Simulation summary

formula; case; theory; Hf-O distance (bond to the leaving group) [Å]; magnitude of the imaginary frequency [cm-1]
fourth transition state in the aqueous cleavage of the Hf-O bond of Hf(OH)3-OZr(OH)3 (a cluster model of doped or mixed HfO2) by H2O2 (keeping its O-O bond); "3 further explicit waters, etchant at 1 mol/L, a path on which the metal first binds the new group; at this point: Hf-O breaks and H transfer"; B3LYP-D4/C-PCM; 2.920; 93